Computed values

[r²SCAN] monoclinic ZrO2 (space group P21/c), interstitial F next to interstitial H, charge +1, C1 symmetry, atom: the defect's F, with 6 O and 3 Zr as neighbours: largest principal self-force constant with all other atoms frozen = 9.81 eV/Å², on-site force constant along the intermediate principal axis (all other atoms fixed) = 8.95 eV/Å², on-site force constant along the softest direction (all other atoms fixed) = 3.52 eV/Å²
[r²SCAN] diamond cubic Si (space group Fd-3m), Sn on Si's site next to interstitial C, charge +1, Cs symmetry, atom: the defect's C, with 3 Si as neighbours: largest principal self-force constant with all other atoms frozen = 35.8 eV/Å², on-site force constant along the intermediate principal axis (all other atoms fixed) = 20.9 eV/Å², on-site force constant along the softest direction (all other atoms fixed) = 3.72 eV/Å²
[r²SCAN] indium monophosphide, C_P-H_i complex, charge 0, C3v symmetry, atom: the defect's H, with 1 C as neighbours: largest principal self-force constant with all other atoms frozen = 27.8 eV/Å², on-site force constant along the intermediate principal axis (all other atoms fixed) = 1.54 eV/Å², on-site force constant along the softest direction (all other atoms fixed) = 1.54 eV/Å², harmonic zero-point energy difference (H minus D) = 71 meV
[r²SCAN] diamond-cubic Ge (space group Fd-3m), interstitial H next to interstitial H, at the measured lattice, charge 0, Cs symmetry, atom: one of the defect's two H, with 1 H as neighbours (remark: the cell may be too small): largest principal self-force constant with all other atoms frozen = 31.2 eV/Å², on-site force constant along the intermediate principal axis (all other atoms fixed) = 1.18 eV/Å², on-site force constant along the softest direction (all other atoms fixed) = 0.74 eV/Å², harmonic zero-point energy difference (H minus D) = 56 meV
[r²SCAN] monoclinic hafnium(IV) oxide, P_O, charge +1, at a 3-fold site of O, C1 symmetry, atom: the defect's P, with 1 O and 3 Hf as neighbours: largest principal self-force constant with all other atoms frozen = 26.8 eV/Å², on-site force constant along the intermediate principal axis (all other atoms fixed) = 14.4 eV/Å², on-site force constant along the softest direction (all other atoms fixed) = 10.2 eV/Å²
[r²SCAN] β-trisilicon tetranitride (space group P6_3/m, No. 176), C_N-v_N complex, charge 0, Cs symmetry, atom: the defect's C, with 3 Si as neighbours: largest principal self-force constant with all other atoms frozen = 52.5 eV/Å², on-site force constant along the intermediate principal axis (all other atoms fixed) = 38.2 eV/Å², on-site force constant along the softest direction (all other atoms fixed) = 7.05 eV/Å²
[r²SCAN] gallium mononitride, H_i, charge +1, C3v symmetry, atom: the defect's H, with 1 N and 1 Ga as neighbours: largest principal self-force constant with all other atoms frozen = 44.5 eV/Å², on-site force constant along the intermediate principal axis (all other atoms fixed) = 1.22 eV/Å², on-site force constant along the softest direction (all other atoms fixed) = 1.21 eV/Å², harmonic zero-point energy difference (H minus D) = 81 meV
[r²SCAN] alpha-aluminum(III) oxide, H_i-O_i complex, charge +1, C1 symmetry, atom: the defect's H, with 1 O as neighbours: largest principal self-force constant with all other atoms frozen = 16.6 eV/Å², on-site force constant along the intermediate principal axis (all other atoms fixed) = 9.01 eV/Å², on-site force constant along the softest direction (all other atoms fixed) = 5.12 eV/Å², harmonic zero-point energy difference (H minus D) = 86 meV